First-principles data

[r2SCAN+rVV10] Ge(100)-(2×1), with one H on each dimer atom, after adsorbing 1.6 O per nm², reaction 1/2 O2(g) → O(surface), 1.28 nm² cell (remark: this method missed its lab check on metals; a rebuilt layer, which a real surface needn't reach): avg. reaction energy, zero to current coverage = -2.62 eV, mean energy of reaction for raising the coverage from 0.8 per nm² to this value = -2.74 eV